Calculated properties

## Si (space group Fd-3m), interstitial Zn at the 90° Shockley partial, Burgers vector 1/6⟨112⟩, line along ⟨110⟩, glide plane (111), core structure: glide set, with the double-period reconstruction, one defect per 15.4 Å of line
HSE06 on r2SCAN geometries results
remark: the same calculation in r2SCAN missed its lab check
binding energy to the dislocation (positive if they attract, Fermi level 0.09 eV above the valence band): 0.63 eV
binding energy to the dislocation (positive if they attract, Fermi level 0.97 eV above the valence band): 1.29 eV

## gaseous AlCl2(OMe), name: dichloro(methoxo)aluminium
binary-encounter-Bethe (BEB) theory on Hartree-Fock orbitals with an ωB97M-V threshold results
remark: not checked against measurements
total electron-impact ionization cross section at 100 eV: 12.4 Å²
total electron-impact ionization cross section at 200 eV: 9.82 Å²
total electron-impact ionization cross section at 500 eV: 5.73 Å²
total electron-impact ionization cross section at 1000 eV: 3.46 Å²